Calculated properties

formula; system; functional; remark; result
(2×1) Si(100) with one fluorine atom chemisorbed on each atom of the surface dimers; "etch step (*Si)CF3 → *SiF + CF2(g) (CF2 leaving; once the site has reacted with 2 F2; C in place of the reacting Si atom), supercell cross-section 1.18 nm²"; HSE06-D3(BJ)//r2SCAN+rVV10; its k-points omit Γ, so the gap may be too wide; "calculated gap of the thin slab with its surface states (before the step) 2.06 eV; highest occupied level of the slab (before the step, relative to vacuum) -7.23 eV; lowest unoccupied level of the slab (before the step, relative to vacuum) -5.17 eV"
reactant complex of the gas-phase oxidative addition Ru(cymene) + H2O → RuH(cymene)(OH); "triplet; cymene: p-cymene"; PBE0-D3(BJ)//ωB97X-D3(BJ) (ωB97X-V for some structures); not checked against measurements; enthalpy at 298 K relative to the separated reactants -47.4 kJ/mol